Calculated properties

At the G0W0@ωB97X-D3(BJ)//ωB97X-D3(BJ) level, gaseous CF3OCH3 (name: methyl trifluoromethyl ether) shows a binding energy of occupied level 7, counted from the highest, with levels of like energy grouped of 17.3 eV and a binding energy of occupied level 8, counted from the highest, with levels of like energy grouped of 17.5 eV.

At the G0W0@ωB97X-D3(BJ)//ωB97X-D3(BJ) level, gaseous Cu(CO)3 (name: tricarbonylcopper) (remark: not checked against measurements) shows a binding energy of occupied level 7, counted from the highest, with levels of like energy grouped of 16.1 eV, a binding energy of occupied level 8, counted from the highest, with levels of like energy grouped of 16.2 eV, a binding energy of occupied level 9, counted from the highest, with levels of like energy grouped of 16.6 eV, a binding energy of occupied level 10, counted from the highest, with levels of like energy grouped of 19.1 eV, a binding energy of occupied level 11, counted from the highest, with levels of like energy grouped of 19.3 eV and a binding energy of occupied level 12, counted from the highest, with levels of like energy grouped of 35.0 eV.

At the G0W0@ωB97X-D3(BJ)//ωB97X-D3(BJ) level, gaseous Hf(NH3) (name: amminehafnium) (remark: not checked against measurements) shows a binding energy of occupied level 7, counted from the highest, with levels of like energy grouped of 38.3 eV and a binding energy of occupied level 8, counted from the highest, with levels of like energy grouped of 39.4 eV.

According to G0W0@ωB97X-D3(BJ)//ωB97X-D3(BJ), gaseous SiF4(thf) (name: tetrafluoro(tetrahydrofuran)silicon) has a binding energy of occupied level 7, counted from the highest, with levels of like energy grouped of 15.0 eV, a binding energy of occupied level 8, counted from the highest, with levels of like energy grouped of 15.4 eV, a binding energy of occupied level 9, counted from the highest, with levels of like energy grouped of 15.6 eV, a binding energy of occupied level 10, counted from the highest, with levels of like energy grouped of 16.4 eV, a binding energy of occupied level 11, counted from the highest, with levels of like energy grouped of 16.5 eV and a binding energy of occupied level 12, counted from the highest, with levels of like energy grouped of 16.6 eV.

At the G0W0@ωB97X-D3(BJ)//ωB97X-D3(BJ) level, gaseous Mo(OAc)3 (name: tris(acetato)molybdenum) (remark: not checked against measurements) shows a binding energy of occupied level 7, counted from the highest, with levels of like energy grouped of 12.6 eV, a binding energy of occupied level 8, counted from the highest, with levels of like energy grouped of 13.9 eV, a binding energy of occupied level 9, counted from the highest, with levels of like energy grouped of 14.2 eV, a binding energy of occupied level 10, counted from the highest, with levels of like energy grouped of 14.6 eV, a binding energy of occupied level 11, counted from the highest, with levels of like energy grouped of 16.1 eV and a binding energy of occupied level 12, counted from the highest, with levels of like energy grouped of 16.2 eV.

According to G0W0@ωB97X-D3(BJ)//ωB97X-D3(BJ), gaseous Mo(cod) (name: (1,5-cyclooctadiene)molybdenum) (remark: not checked against measurements) has a binding energy of occupied level 7, counted from the highest, with levels of like energy grouped of 8.9 eV, a binding energy of occupied level 8, counted from the highest, with levels of like energy grouped of 10.8 eV, a binding energy of occupied level 9, counted from the highest, with levels of like energy grouped of 11.6 eV, a binding energy of occupied level 10, counted from the highest, with levels of like energy grouped of 11.8 eV, a binding energy of occupied level 11, counted from the highest, with levels of like energy grouped of 12.1 eV and a binding energy of occupied level 12, counted from the highest, with levels of like energy grouped of 13.0 eV.

At the G0W0@ωB97X-D3(BJ)//ωB97X-D3(BJ) level, gaseous SiH2(NMe2)2 (name: bis(dimethylamino)silane) shows a binding energy of occupied level 7, counted from the highest, with levels of like energy grouped of 15.2 eV, a binding energy of occupied level 8, counted from the highest, with levels of like energy grouped of 15.7 eV, a binding energy of occupied level 9, counted from the highest, with levels of like energy grouped of 16.1 eV and a binding energy of occupied level 10, counted from the highest, with levels of like energy grouped of 17.6 eV.

According to G0W0@ωB97X-D3(BJ)//ωB97X-D3(BJ), gaseous NbCl (name: niobium monochloride) (remark: not checked against measurements) has a binding energy of occupied level 7, counted from the highest, with levels of like energy grouped of 12.2 eV, a binding energy of occupied level 8, counted from the highest, with levels of like energy grouped of 23.7 eV, a binding energy of occupied level 9, counted from the highest, with levels of like energy grouped of 38.0 eV and a binding energy of occupied level 10, counted from the highest, with levels of like energy grouped of 38.8 eV.

According to G0W0@ωB97X-D3(BJ)//ωB97X-D3(BJ), gaseous Y(MeCp) (name: (methylcyclopentadienyl)yttrium) (remark: not checked against measurements; a ground state's spin is unsure) has a binding energy of occupied level 7, counted from the highest, with levels of like energy grouped of 13.7 eV, a binding energy of occupied level 8, counted from the highest, with levels of like energy grouped of 14.7 eV, a binding energy of occupied level 9, counted from the highest, with levels of like energy grouped of 14.8 eV, a binding energy of occupied level 10, counted from the highest, with levels of like energy grouped of 16.9 eV, a binding energy of occupied level 11, counted from the highest, with levels of like energy grouped of 17.8 eV and a binding energy of occupied level 12, counted from the highest, with levels of like energy grouped of 18.2 eV.

According to G0W0@ωB97X-D3(BJ)//ωB97X-D3(BJ), gaseous HfF4(py) (name: tetrafluoro(pyridine)hafnium) (remark: not checked against measurements) has a binding energy of occupied level 7, counted from the highest, with levels of like energy grouped of 14.3 eV, a binding energy of occupied level 8, counted from the highest, with levels of like energy grouped of 14.8 eV, a binding energy of occupied level 9, counted from the highest, with levels of like energy grouped of 15.1 eV, a binding energy of occupied level 10, counted from the highest, with levels of like energy grouped of 15.4 eV, a binding energy of occupied level 11, counted from the highest, with levels of like energy grouped of 15.7 eV and a binding energy of occupied level 12, counted from the highest, with levels of like energy grouped of 16.1 eV.

According to G0W0@ωB97X-D3(BJ)//ωB97X-D3(BJ), gaseous MoO2(OMe)2 (name: dimethoxodioxomolybdenum) (remark: not checked against measurements) has a binding energy of occupied level 7, counted from the highest, with levels of like energy grouped of 16.0 eV, a binding energy of occupied level 8, counted from the highest, with levels of like energy grouped of 16.1 eV, a binding energy of occupied level 9, counted from the highest, with levels of like energy grouped of 16.2 eV, a binding energy of occupied level 10, counted from the highest, with levels of like energy grouped of 16.6 eV, a binding energy of occupied level 11, counted from the highest, with levels of like energy grouped of 22.7 eV and a binding energy of occupied level 12, counted from the highest, with levels of like energy grouped of 27.9 eV.

According to G0W0@ωB97X-D3(BJ)//ωB97X-D3(BJ), gaseous TiCl3(NEt2) (name: trichloro(diethylamido)titanium) (remark: not checked against measurements) has a binding energy of occupied level 7, counted from the highest, with levels of like energy grouped of 12.4 eV, a binding energy of occupied level 8, counted from the highest, with levels of like energy grouped of 12.6 eV, a binding energy of occupied level 9, counted from the highest, with levels of like energy grouped of 13.1 eV, a binding energy of occupied level 10, counted from the highest, with levels of like energy grouped of 13.2 eV, a binding energy of occupied level 11, counted from the highest, with levels of like energy grouped of 13.5 eV and a binding energy of occupied level 12, counted from the highest, with levels of like energy grouped of 13.8 eV.